First-principles data

HSE run on Ta6CSb (R-3) finished: frequency of the lowest Γ-point optical mode (negative values denote imaginary frequencies) = 68.84 1/cm
rVV10 run on AlZn3GaSe6 (R3m) finished: formation enthalpy = -0.6 eV per atom
HISS run on hexagonal Sc3 Y1 (P6_3/mmc) finished: mean density of states in a window of roughly ±0.2 eV centred on E_F = 1.536 states/eV per atom
GGA-PBEsol run on HfTi2SiC4 (P3m1), -0.8% biaxial strain in the (0001) plane (remark: without LO-TO splitting) finished: highest-frequency Γ mode without LO–TO splitting = 810 1/cm
r²SCAN run on monoclinic Cl4 Hg1 Pb2 (C2/m) (remark: without LO-TO splitting) finished: highest-frequency Γ mode without LO–TO splitting = 195 1/cm
GGA-PBEsol run on tetragonal Ge1 La2 Ru2 Si1 (P4mm), at 8 GPa finished: V/N = 19 Å³ per atom
HSE run on monoclinic As3 Nb3 P1 Sb2 Ta3 (C2), -1.5% biaxial strain in the (001) plane finished: V/N = 18 Å³ per atom
CHGNet 0.3.0 (machine-learned potential) run on trigonal Bi1 F6 Ni1 Rb1 (P3) (remark: without LO-TO splitting) finished: highest-frequency Γ mode without LO–TO splitting = 411 1/cm
DSH run on 3R-tungsten(IV) sulfide, +2.4% uniaxial strain along [1-100] finished: theoretical direct gap E_g,dir = 2.239 eV; vs expt.: unstrained WS2 (3R, R3m): smallest direct gap 2.06 eV (77 K, A exciton transition energy, exciton binding not added)
GGA-PBEsol run on trigonal Na1 Rb1 Se1 Te1 (P3m1) finished: frequency of the lowest Γ-point optical mode (negative values denote imaginary frequencies) = 32.93 1/cm
r²SCAN run on monoclinic Mo5 Ti1 (P2/m) finished: mean density of states in a window of roughly ±0.4 eV centred on E_F = 0.497 states/eV per atom
optPBE-vdW run on rhombohedral barium hexafluorostannate (R-3m), on the lattice of BaIrF6 finished: theoretical bandgap = 4.9 eV
SevenNet-l3i5+D3(BJ) (machine-learned potential) run on cubic argon (Pm-3n) finished: V/N = 36 Å³ per atom
AM05 run on rhombohedral Cd3 Hg2 Se5 (R3m), -0.5% biaxial strain in the (10-10) plane finished: theoretical bandgap = 0.0 eV
GGA-PBEsol run on Sr3CaN2F2 (R-3m) finished: V/N = 18 Å³ per atom
r²SCAN run on cubic Nb1 O6 Sc1 Sr2 (Fm-3m) finished: effective mass of electrons = 0.62 m₀
SevenNet-0 (machine-learned potential) run on hexagonal O1 Y3 (P6_322) finished: V/N = 23 Å³ per atom
TM run on trigonal Cu3 In2 Ni1 (P-3m1) finished: V/N = 14 Å³ per atom
HSE06+D3(BJ) run on 2H-tantalum disulphide, +3% biaxial strain in the (0001) plane finished: frequency of the lowest Γ-point optical mode (negative values denote imaginary frequencies) = 34.44 1/cm
GGA-PBEsol run on tetragonal Ag1 Ca1 Cu1 Si2 (I-4m2) finished: V/N = 17 Å³ per atom
PET-OMat-S+D3(BJ) (machine-learned potential) run on monoclinic Br3 Cl1 H3 I2 Lu3 (Cm) finished: bulk modulus = 29 GPa
PET-OMat-S (machine-learned potential) run on tetragonal Cr1 Ni3 Zn2 (P4/mmm), on the lattice of MoNi3Zn2 finished: frequency of the lowest Γ-point optical mode (negative values denote imaginary frequencies) = 91.51 1/cm
GGA-PBEsol run on tetragonal Au1 Pd1 Zr2 (P4/mmm) finished: mean ρ_0 × λ over crystal directions = 6.471 10⁻¹⁶ Ω m², ρ_0λ within the basal plane = 6.178 10⁻¹⁶ Ω m², (ρλ)_c = 7.147 10⁻¹⁶ Ω m², Voigt-Reuss-Hill Poisson ratio ν_VRH = 0.396, longitudinal wave speed c_L in a polycrystal = 4.096 km/s, aggregate shear-wave velocity V_S = 1.702 km/s
GGA-PBEsol run on hexagonal As1 Ca3 Ga1 O3 (P6_3/mmc) finished: frequency of the lowest Γ-point optical mode (negative values denote imaginary frequencies) = -214.7 1/cm